{"compound": "rhombohedral CdCl2 (cadmium chloride)", "space_group": "R-3m", "system": "2D sheet, 1-layer-thick film", "method": "r2SCAN+D3(BJ)", "electron affinity (EA) [eV]": 3.68}
{"compound": "monoclinic Ni2Cu3Al5(010) surface", "space_group": "Cm", "system": "6.0 Å thick", "method": "r²SCAN", "electron work function [eV]": 4.77}